Relaxed structures from a DFT study of In on Zn's site at the Zn core of the 30° Shockley partial in ZnSe (F-43m)

They can include metastable forms and reference structures, such as a clean host or a free molecule. Learned potentials proposed many of the starting structures, and made any amorphous part.

The defect in the dipole's cell (InSe288Zn287, net moment 1 μB), relaxed in r2SCAN:
576
Lattice="21.4935 -19.6491 0.9503 20.2659 19.6491 -1.1305 0 0 16.0278" pbc="T T T"
Se 11.008 9.373 -0.54
Zn 27.236 10.27 -0.517
Se 27.236 12.695 -0.48
Se 15.69 6.109 -0.381
Se 22.663 6.133 -0.355
Zn 24.954 6.977 -0.418
Se 17.989 9.382 -0.378
Se 24.938 9.414 -0.431
Zn 13.333 10.167 -0.436
Zn 20.302 10.209 -0.376
Se 13.362 12.643 -0.424
Se 20.315 12.661 -0.35
Zn 15.691 13.453 -0.356
Zn 22.632 13.5 -0.383
Zn 22.72 3.689 -0.278
Zn 18 6.924 -0.349
Se 22.667 15.947 -0.312
Zn 18.081 16.754 -0.259
Zn 20.6 0.407 -0.091
Zn 27.491 0.475 -0.116
Zn 13.691 0.389 -0.036
Se 16.162 -3.695 0.146
Zn 18.447 -2.868 0.082
Zn 25.427 -2.884 0.111
Se 30.205 -3.625 0.216
Se 13.919 -6.969 0.332
Zn 30.188 -6.132 0.318
Zn 11.545 -2.864 0.289
Zn 9.291 -6.144 0.545
Se 9.272 -3.73 0.616
Zn 32.558 -2.927 0.584
Se 37.238 -3.73 0.677
Zn 4.726 -2.849 0.751
Se 39.706 -0.433 0.822
Se 4.808 -0.401 0.859
Se 32.784 -0.431 0.904
Zn 37.437 0.412 0.888
Zn 9.391 0.278 1.05
Zn 2.545 0.429 0.959
Se 37.586 2.862 1.074
Zn 5.124 3.675 1.195
Zn 33.086 3.802 1.221
Se 33.067 6.214 1.278
Zn 30.748 0.669 1.38
Se 9.817 2.761 1.365
Zn 7.52 6.894 1.398
Se 30.759 3.032 1.457
Se 12.165 6.042 1.533
Zn 28.411 7.036 1.46
Se 28.408 9.457 1.471
Zn 26.085 13.516 1.537
Zn 12.171 3.533 1.587
Se 26.131 6.162 1.583
Zn 14.479 6.877 1.611
Zn 21.486 6.947 1.647
Se 14.495 9.355 1.575
Se 21.466 9.394 1.625
Zn 16.814 10.177 1.624
Zn 23.772 10.231 1.58
Se 16.842 12.642 1.647
Se 23.775 12.671 1.61
Se 16.953 2.847 1.719
Se 23.895 2.857 1.733
Zn 19.246 3.668 1.738
Zn 26.153 3.729 1.654
Se 19.185 6.121 1.66
Zn 19.164 13.472 1.659
Se 19.214 15.929 1.735
Zn 21.542 16.776 1.706
Se 21.784 -0.421 1.922
Se 28.709 -0.409 1.897
Zn 17.14 0.398 1.91
Zn 24.061 0.413 1.896
Se 14.876 -0.429 1.969
Se 24.252 -16.766 2.111
Zn 19.646 -15.946 2.143
Se 19.629 -3.685 2.094
Se 26.641 -3.676 2.137
Zn 14.971 -2.871 2.138
Zn 21.927 -2.873 2.078
Se 19.704 -13.495 2.214
Se 26.661 -13.504 2.225
Zn 22.03 -12.673 2.192
Se 22.044 -10.216 2.212
Zn 24.366 -9.41 2.226
Se 17.385 -6.949 2.229
Se 24.357 -6.945 2.189
Zn 26.677 -6.153 2.232
Zn 19.69 -6.133 2.178
Zn 28.963 -2.899 2.178
Zn 15.126 -12.641 2.299
Se 29.02 -10.263 2.314
Se 15.105 -10.211 2.332
Zn 17.416 -9.39 2.251
Se 31.354 -6.956 2.343
Zn 12.749 -6.136 2.337
Se 12.703 -3.719 2.287
Zn 31.339 -9.448 2.398
Zn 10.46 -9.385 2.484
Se 10.446 -6.965 2.531
Zn 33.691 -6.189 2.519
Se 33.736 -3.707 2.593
Zn 8.135 -2.822 2.63
Se 5.829 -3.707 2.738
Zn 36.09 -2.908 2.681
Zn 40.865 0.417 2.835
Se 36.238 -0.44 2.866
Zn 6.018 0.37 2.868
Zn 33.993 0.456 2.93
Se 8.227 -0.464 2.98
Se 1.383 -0.415 2.955
Zn 36.478 3.714 3.089
Se 6.264 2.842 3.198
Se 34.15 2.886 3.201
Zn 31.91 7.027 3.301
Zn 8.665 3.502 3.382
Se 8.673 6.032 3.405
Se 29.589 6.234 3.448
Zn 29.553 3.826 3.475
Zn 10.988 6.872 3.514
Se 11.004 9.365 3.464
Zn 27.238 10.265 3.487
Se 27.237 12.69 3.525
Se 13.432 2.797 3.63
Se 15.688 6.1 3.622
Zn 24.953 6.98 3.59
Se 17.989 9.378 3.628
Se 24.937 9.416 3.576
Zn 13.327 10.172 3.567
Zn 20.301 10.206 3.63
Se 13.355 12.65 3.577
Zn 15.686 13.456 3.648
Zn 22.633 13.498 3.623
Se 27.331 2.89 3.657
Zn 15.724 3.635 3.697
Zn 22.717 3.687 3.728
Se 22.663 6.133 3.652
Zn 17.997 6.919 3.656
Se 20.317 12.659 3.656
Se 22.67 15.945 3.696
Zn 18.076 16.756 3.744
Se 20.434 2.853 3.754
Se 11.44 -0.512 3.857
Se 18.32 -0.42 3.93
Se 25.243 -0.426 3.915
Zn 20.598 0.405 3.908
Zn 27.486 0.463 3.875
Zn 13.648 0.324 3.975
Se 20.771 -16.778 4.139
Zn 23.109 -15.949 4.118
Se 16.154 -3.689 4.149
Se 23.12 -3.685 4.096
Zn 18.441 -2.867 4.086
Zn 25.426 -2.884 4.12
Se 23.173 -13.49 4.192
Zn 18.567 -12.667 4.225
Zn 25.508 -12.686 4.222
Se 18.568 -10.219 4.249
Se 25.53 -10.216 4.235
Zn 20.884 -9.403 4.216
Se 20.863 -6.949 4.185
Zn 16.211 -6.128 4.233
Zn 23.175 -6.144 4.184
Se 30.205 -3.626 4.23
Se 16.246 -13.494 4.291
Zn 13.942 -9.391 4.344
Zn 27.861 -9.426 4.3
Se 13.914 -6.963 4.334
Se 27.865 -6.943 4.251
Zn 30.188 -6.132 4.327
Zn 11.562 -2.845 4.328
Se 11.626 -10.2 4.472
Zn 9.287 -6.131 4.555
Se 9.271 -3.723 4.614
Zn 32.556 -2.917 4.594
Se 37.231 -3.726 4.679
Zn 4.727 -2.85 4.761
Se 39.686 -0.43 4.823
Se 4.81 -0.402 4.88
Se 32.768 -0.423 4.907
Zn 37.408 0.41 4.885
Zn 2.548 0.428 4.968
Se 37.58 2.859 5.08
Zn 5.114 3.68 5.187
Zn 33.081 3.792 5.228
Se 33.064 6.208 5.286
Zn 30.735 0.669 5.43
Se 9.897 2.767 5.438
Zn 7.514 6.908 5.373
Se 30.75 3.033 5.461
Se 12.184 6.086 5.538
Zn 28.41 7.034 5.464
Se 28.406 9.455 5.477
Zn 26.092 13.522 5.539
Zn 12.204 3.603 5.585
Se 26.129 6.162 5.588
Zn 14.5 6.896 5.614
Se 14.502 9.368 5.577
Se 21.467 9.396 5.632
Zn 16.82 10.183 5.628
Zn 23.774 10.234 5.587
Se 16.845 12.646 5.648
Se 23.779 12.676 5.618
Se 16.948 2.848 5.723
Se 23.893 2.857 5.738
Zn 19.243 3.667 5.744
Zn 26.152 3.73 5.654
Se 19.184 6.121 5.667
Zn 21.485 6.947 5.654
Zn 19.166 13.474 5.664
Se 19.214 15.93 5.735
Zn 21.541 16.777 5.71
Zn 10.273 0.278 5.767
Se 21.773 -0.424 5.925
Se 28.692 -0.416 5.9
Zn 17.141 0.399 5.92
Zn 24.046 0.413 5.894
Se 14.878 -0.432 5.985
Se 24.248 -16.766 6.118
Zn 19.641 -15.947 6.149
Se 19.625 -3.687 6.098
Se 26.637 -3.679 6.147
Zn 21.923 -2.874 6.083
Se 19.702 -13.496 6.221
Se 26.658 -13.5 6.226
Zn 22.028 -12.675 6.2
Se 22.043 -10.218 6.219
Zn 24.366 -9.413 6.235
Se 17.383 -6.951 6.233
Se 24.355 -6.948 6.197
Zn 26.675 -6.156 6.243
Zn 19.687 -6.135 6.184
Zn 14.98 -2.871 6.155
Zn 28.958 -2.9 6.191
Zn 15.121 -12.643 6.305
Se 29.019 -10.255 6.312
Se 15.102 -10.212 6.337
Zn 17.414 -9.392 6.257
Se 31.355 -6.957 6.35
Se 12.714 -3.733 6.304
Zn 31.342 -9.451 6.403
Zn 12.752 -6.151 6.351
Zn 10.459 -9.39 6.492
Se 10.446 -6.97 6.535
Zn 33.69 -6.183 6.525
Se 33.732 -3.7 6.603
Zn 8.165 -2.855 6.648
Se 5.844 -3.696 6.745
Zn 36.087 -2.906 6.685
Zn 40.866 0.418 6.828
Se 8.214 -0.437 6.906
Se 36.221 -0.438 6.874
Zn 5.984 0.444 6.877
Se 1.38 -0.415 6.956
Zn 33.969 0.456 6.951
Zn 36.469 3.713 7.094
Se 6.276 2.885 7.195
Se 34.142 2.886 7.214
Zn 31.908 7.023 7.31
Zn 8.673 3.62 7.369
Se 8.666 6.102 7.399
Zn 29.547 3.825 7.474
Se 29.586 6.235 7.454
Zn 11 6.882 7.528
Se 11.008 9.373 7.474
Zn 27.235 10.271 7.488
Se 27.236 12.696 7.53
Se 13.443 2.828 7.635
Se 15.69 6.109 7.632
Zn 24.954 6.977 7.597
Se 17.989 9.382 7.636
Se 24.938 9.415 7.583
Zn 13.333 10.17 7.573
Zn 20.302 10.208 7.638
Se 13.362 12.646 7.576
Zn 22.632 13.5 7.63
Se 27.322 2.896 7.661
Zn 15.745 3.646 7.71
Zn 22.72 3.688 7.736
Se 22.663 6.133 7.659
Zn 18 6.923 7.665
Se 20.316 12.661 7.663
Zn 15.692 13.453 7.652
Se 22.667 15.947 7.701
Zn 18.083 16.755 7.747
Zn 27.455 0.473 7.844
Se 20.436 2.853 7.76
Se 11.451 -0.465 7.937
Se 18.322 -0.423 7.936
Se 25.217 -0.429 7.916
Zn 20.596 0.406 7.913
Zn 13.692 0.389 7.978
Se 20.772 -16.778 8.142
Zn 23.11 -15.949 8.126
Se 23.112 -3.688 8.102
Zn 18.445 -2.869 8.094
Zn 25.418 -2.886 8.125
Se 23.176 -13.49 8.2
Zn 18.563 -12.668 8.231
Zn 25.513 -12.69 8.231
Se 25.531 -10.221 8.243
Zn 20.881 -9.404 8.222
Se 20.859 -6.951 8.192
Zn 16.213 -6.134 8.24
Zn 23.17 -6.146 8.191
Se 16.16 -3.696 8.159
Se 30.207 -3.628 8.238
Se 16.243 -13.495 8.297
Se 18.566 -10.22 8.256
Zn 27.865 -9.437 8.31
Se 13.918 -6.971 8.346
Se 27.867 -6.951 8.259
Zn 30.189 -6.132 8.333
Zn 11.545 -2.864 8.303
Zn 13.942 -9.398 8.353
Se 11.625 -10.204 8.48
Zn 9.291 -6.143 8.557
Se 9.272 -3.729 8.63
Zn 32.556 -2.891 8.605
Se 37.241 -3.731 8.676
Zn 4.726 -2.85 8.765
Se 39.709 -0.433 8.82
Se 4.808 -0.401 8.871
Se 32.73 -0.406 8.936
Zn 37.44 0.413 8.863
Zn 2.545 0.428 8.97
Zn 9.391 0.278 9.064
Se 37.584 2.86 9.08
Zn 5.124 3.675 9.209
Zn 33.062 3.783 9.24
Se 33.064 6.202 9.295
Se 9.817 2.76 9.379
Zn 7.52 6.893 9.411
Se 30.729 3.047 9.469
Se 12.165 6.042 9.546
Zn 28.4 7.052 9.458
Se 28.404 9.47 9.479
Zn 26.085 13.515 9.55
Zn 12.171 3.532 9.601
Se 26.129 6.158 9.596
Zn 14.479 6.877 9.623
Se 14.495 9.355 9.585
Se 21.467 9.394 9.639
Zn 16.813 10.177 9.637
Zn 23.773 10.231 9.594
Se 23.774 12.671 9.624
Zn 30.726 0.67 9.734
Se 16.954 2.847 9.733
Se 23.897 2.86 9.748
Zn 26.163 3.722 9.675
Se 19.186 6.12 9.674
Zn 21.487 6.946 9.662
Se 16.841 12.643 9.658
Zn 19.163 13.473 9.672
Se 19.213 15.93 9.745
Zn 21.541 16.776 9.718
Zn 19.247 3.667 9.752
Se 21.763 -0.425 9.932
Se 28.608 -0.436 9.874
Zn 17.142 0.397 9.924
Zn 24.032 0.416 9.897
Se 14.877 -0.428 9.983
Se 24.253 -16.766 10.124
Se 19.623 -3.688 10.107
Zn 21.92 -2.876 10.091
Zn 19.643 -15.947 10.153
Se 19.702 -13.496 10.226
Se 26.661 -13.504 10.239
Zn 22.028 -12.676 10.205
Se 22.041 -10.219 10.225
Zn 24.364 -9.415 10.24
Se 17.382 -6.953 10.243
Se 24.351 -6.952 10.203
Zn 26.671 -6.163 10.246
Zn 19.686 -6.137 10.192
Se 26.625 -3.689 10.153
Zn 14.972 -2.87 10.151
Zn 28.943 -2.905 10.185
Zn 15.12 -12.647 10.313
Se 29.02 -10.264 10.328
Se 15.103 -10.216 10.346
Zn 17.414 -9.394 10.265
Zn 12.75 -6.134 10.35
Se 12.703 -3.717 10.3
Zn 31.339 -9.45 10.412
Se 31.357 -6.957 10.356
Zn 10.459 -9.382 10.497
Se 10.446 -6.962 10.545
Zn 33.698 -6.201 10.523
Se 33.757 -3.722 10.584
Zn 8.134 -2.822 10.644
Zn 36.11 -2.917 10.687
Se 5.828 -3.707 10.752
Zn 40.866 0.416 10.839
Se 36.304 -0.453 10.86
Zn 6.017 0.369 10.882
Zn 34.059 0.401 10.905
Se 8.226 -0.463 10.994
Se 1.384 -0.415 10.965
Zn 36.473 3.705 11.097
Se 6.263 2.842 11.212
Se 34.152 2.852 11.205
Zn 31.913 7.037 11.309
Zn 8.664 3.501 11.396
Se 8.672 6.031 11.418
Zn 29.558 3.9 11.476
Se 29.577 6.291 11.457
Zn 10.988 6.87 11.527
Se 11.004 9.363 11.478
Zn 27.237 10.268 11.501
Se 27.236 12.693 11.539
Se 13.432 2.798 11.644
Se 15.688 6.101 11.636
Zn 24.955 6.978 11.603
Se 17.988 9.379 11.642
Se 24.938 9.415 11.591
Zn 13.329 10.165 11.579
Zn 20.301 10.207 11.644
Se 13.358 12.643 11.587
Zn 22.632 13.499 11.638
Se 27.352 2.878 11.672
Zn 15.725 3.635 11.711
Zn 22.719 3.686 11.744
Se 22.664 6.132 11.667
Zn 17.997 6.92 11.67
Se 20.315 12.66 11.67
Zn 15.688 13.451 11.663
Se 22.667 15.946 11.71
Se 20.436 2.853 11.769
Zn 18.08 16.755 11.759
Se 11.441 -0.511 11.871
Se 18.319 -0.42 11.946
Se 25.177 -0.441 11.928
Zn 20.597 0.405 11.927
Zn 27.404 0.427 11.869
Zn 13.649 0.324 11.99
Se 20.77 -16.778 12.149
Zn 23.108 -15.95 12.131
Se 23.107 -3.694 12.11
Zn 18.441 -2.867 12.102
Zn 25.413 -2.895 12.134
Se 23.174 -13.49 12.206
Zn 18.565 -12.671 12.237
Zn 25.508 -12.686 12.236
Se 25.531 -10.217 12.249
Zn 20.882 -9.407 12.23
Se 20.858 -6.954 12.199
Zn 23.169 -6.151 12.198
Zn 16.212 -6.126 12.247
Se 16.153 -3.688 12.164
Se 30.221 -3.615 12.236
Se 16.246 -13.501 12.302
Se 18.566 -10.223 12.263
Zn 27.862 -9.426 12.313
Se 13.915 -6.959 12.348
Se 27.869 -6.942 12.264
Zn 30.192 -6.13 12.338
Zn 11.562 -2.844 12.342
Zn 13.945 -9.386 12.356
Se 11.629 -10.191 12.485
Zn 9.287 -6.129 12.569
Se 9.271 -3.721 12.628
Zn 32.6 -2.98 12.599
In 30.699 0.656 12.615
Se 37.237 -3.731 12.695
Zn 4.725 -2.851 12.776
Se 39.706 -0.432 12.837
Se 4.807 -0.403 12.894
Zn 37.434 0.412 12.896
Se 32.995 -0.51 12.964
Zn 2.544 0.427 12.983
Se 37.583 2.86 13.09
Zn 5.112 3.679 13.201
Zn 33.111 3.805 13.217
Se 33.074 6.219 13.293
Zn 7.513 6.906 13.387
Se 9.897 2.766 13.452
Se 30.759 3.119 13.477
Zn 28.402 7.048 13.486
Se 28.404 9.466 13.496
Zn 12.204 3.603 13.599
Se 12.184 6.086 13.552
Se 26.13 6.157 13.602
Zn 14.5 6.896 13.628
Se 14.501 9.368 13.593
Se 21.468 9.397 13.646
Zn 16.819 10.183 13.643
Zn 23.774 10.235 13.601
Se 23.779 12.676 13.632
Zn 26.092 13.521 13.556
Se 16.948 2.849 13.737
Zn 26.162 3.722 13.656
Se 19.184 6.121 13.681
Zn 21.486 6.948 13.668
Se 16.843 12.647 13.666
Zn 19.165 13.474 13.679
Zn 21.539 16.777 13.726
Zn 10.273 0.278 13.78
Se 23.899 2.859 13.755
Zn 19.243 3.668 13.758
Se 19.212 15.931 13.754
Se 21.771 -0.423 13.948
Se 28.669 -0.416 13.9
Zn 17.142 0.4 13.937
Zn 24.043 0.416 13.929
Se 14.879 -0.431 14.001
Se 24.246 -16.767 14.132
Se 19.625 -3.686 14.113
Zn 21.922 -2.874 14.1
Zn 19.645 -15.948 14.161
Se 19.704 -13.496 14.234
Se 26.657 -13.501 14.24
Zn 22.03 -12.675 14.213
Se 22.044 -10.218 14.233
Zn 24.366 -9.414 14.248
Se 17.384 -6.949 14.248
Se 24.355 -6.949 14.21
Zn 19.688 -6.134 14.199
Se 26.636 -3.682 14.157
Zn 14.981 -2.87 14.17
Zn 28.956 -2.897 14.189
Zn 15.131 -12.636 14.316
Se 29.018 -10.256 14.326
Se 15.106 -10.207 14.35
Zn 17.417 -9.389 14.271
Zn 26.675 -6.158 14.255
Se 12.715 -3.731 14.318
Zn 31.34 -9.454 14.416
Se 31.355 -6.959 14.363
Zn 12.753 -6.149 14.365
Zn 10.46 -9.386 14.505
Se 10.446 -6.966 14.549
Zn 33.697 -6.213 14.544
Se 33.751 -3.733 14.626
Zn 8.165 -2.855 14.663
Zn 36.1 -2.914 14.706
Se 5.843 -3.696 14.76
Se 8.213 -0.436 14.92
Se 36.274 -0.444 14.898
Zn 5.982 0.444 14.89
Zn 40.864 0.418 14.852
Se 1.379 -0.414 14.975
Zn 34.046 0.483 15.015
Zn 36.488 3.72 15.109
Se 6.275 2.885 15.209
Se 34.156 2.905 15.221
Zn 31.914 7.026 15.317
Zn 8.673 3.62 15.383
Se 8.665 6.102 15.413
Zn 29.538 3.831 15.525
Se 29.59 6.238 15.469
Zn 11 6.882 15.542
Se 13.443 2.828 15.649
Se 27.325 2.893 15.679
Zn 15.744 3.647 15.724
Se 20.437 2.854 15.774
Se 25.249 -0.424 15.936
Se 11.45 -0.465 15.951
Se 18.325 -0.421 15.954
Zn 23.109 -15.949 16.141
Se 23.12 -3.683 16.116
Se 20.771 -16.777 16.158
Se 23.176 -13.49 16.214
Zn 18.57 -12.664 16.245
Zn 25.513 -12.69 16.245
Zn 20.885 -9.401 16.236
Se 20.863 -6.948 16.206
Zn 23.174 -6.142 16.205
Se 16.25 -13.489 16.31
Se 18.569 -10.217 16.27
Se 25.532 -10.22 16.257
Zn 27.865 -9.437 16.325
Se 27.867 -6.95 16.272
Zn 16.215 -6.132 16.255
Zn 13.944 -9.396 16.366
Se 11.627 -10.201 16.492
